Calculated properties

[r²SCAN+rVV10] Ca3Bi2Sb (P63/mcm, No. 193): CIE 1976 lightness = 68, a* = 10, CIELAB b* = -3, C* (CIELAB color) = 11
[r2SCAN meta-GGA] ZrIr6Ga5 (Cmmm): CIE 1976 lightness = 75, a* = 2, CIELAB b* = 3, C* (CIELAB color) = 3
[r2SCAN meta-GGA] Ca2Pd4Ga3Si (P-4m2, No. 115): CIE 1976 lightness = 88, a* = -2, CIELAB b* = 10, C* (CIELAB color) = 10
[r2SCAN meta-GGA] Ru2NbAl (P4/mmm, No. 123): CIE 1976 lightness = 80, a* = -3, CIELAB b* = -1, C* (CIELAB color) = 3
[r2SCAN meta-GGA] Zr8C3N3S2 (P-3m1): CIE 1976 lightness = 80, a* = -3, CIELAB b* = 18, C* (CIELAB color) = 19
[r2SCAN meta-GGA] TiMo2C2 (C2/c, No. 15): CIE 1976 lightness = 78, a* = 0.00, CIELAB b* = 3, C* (CIELAB color) = 3
[r2SCAN meta-GGA] La2Au3InGa4 (P-4m2, No. 115): CIE 1976 lightness = 78, a* = 2, CIELAB b* = 2, C* (CIELAB color) = 3
[r²SCAN+rVV10] Ca2YRh (Amm2, No. 38): CIE 1976 lightness = 77, a* = 2, CIELAB b* = 5, C* (CIELAB color) = 6